Simulation summary

Calculations on the Ir(cod)Cp/purge/H2/purge cycle for thermal ALD of Ir on Ir(211) (doses: 10 Pa for 2 s then 100 Pa for 10 s, with 5 s purges, cod: 1,5-cyclooctadiene) with a mean-field microkinetic model on optB88-vdW//rev-vdW-DF2 (worse than guessing on published processes) (remark: this model missed its lab check; every site acts as a step edge in the model; the precursor already loosens a ligand as it lands; the model has no sink for the precursor's carbon, so any that stays limits growth; self-limited growth, with solid C favoured; the cycles swing, perhaps falsely, and their mean is taken) yield a net growth per cycle of iridium at a deposition temperature of 300 °C of 0.41 atoms/nm².

Calculations on a C atom (in C5H13InNO; bonded to 2 H and 2 C) of the adsorbed product of the step O-InMe(dmp)* + H2O → O-In(OH)(dmp)* + CH4 (earlier: InMe2(dmp) binds at O-H and loses Me as CH4; dmp = 3-dimethylaminopropyl) on hydroxylated (0001) surface of wurtzite ZnO with 5.6 bridging OH groups per nm² (adsorption density 0.92 nm⁻²) with r2SCAN on r2SCAN+rVV10 geometries (remark: the slab has an unscreened polarization field; the product may have lower forms) yield a ground-state Bader charge of C of 0.04 e, a q_Bader(C) with the core hole (hole charge included) of -1.07 e and a change in adsorbate Bader electron population from the ground state to the core-hole state (overestimates electron transfer) of 0.17.